First-principles data

## hexagonal CoAl6Si2 [P-62m]
r²SCAN results
density of states within about 0.4 eV of the Fermi level: 0.220 states/eV per atom

## tetragonal ZrTi5C6 [P4/mmm], neutral vacancy on the Zr sublattice, 48-atom supercell
r2SCAN+D3(BJ) results
density of states within about 0.4 eV of the Fermi level: 0.193 states/eV per atom

## trigonal ScCu8Sn3 [P3m1], neutral vacancy on the Sn sublattice (next to 12 Cu and 4 Sn), 36-atom supercell
HSE results
density of states within about 0.4 eV of the Fermi level: 0.278 states/eV per atom

## triclinic SrPtAu11 [P-1], Cu dopant on an Au site (next to 11 Au, 1 Pt and 1 Sr), on 1 of 22 sublattice sites
HSE results
density of states within about 0.4 eV of the Fermi level: 0.232 states/eV per atom

## monoclinic SnGe5 [P21/m]
HSE results
density of states within about 0.4 eV of the Fermi level: 0.032 states/eV per atom

## tetragonal Ca2Mg5Y [I4/mmm], neutral interstitial H, 32-atom supercell
SG4 results
density of states within about 0.4 eV of the Fermi level: 0.668 states/eV per atom

## orthorhombic MgCu3O4 [Cmmm]
SOGGA results
density of states within about 0.4 eV of the Fermi level: 0.475 states/eV per atom
spin polarisation near the Fermi level: -12.42 %
largest spin moment on one atom: 0.588 μB

## tetragonal La2YSn [P4/mmm], Pb dopant on a Sn site, doped with 25% lead
rMS-RPBEl results
density of states within about 0.4 eV of the Fermi level: 1.196 states/eV per atom